Simulation summary

* dehydrated amorphous SiO2 surface exposing strained silicon atoms and bearing 1.4 free OH groups per square nanometer, O atom (bonded to C and Si; one of 3 alike) of intact adsorbed Si(OEt)4, coverage 0.69 per nm²: HSE06 ΔSCF on r2SCAN+rVV10 geometries (remark: not checked against measurements; one small patch, and a learned potential made the glass; the surface is metastable, as it has a lower form; at best metastable, as a reacted form is lower) O 1s binding energy shift vs. O bound to C and Si in gaseous Si(OEt)4 1.17 eV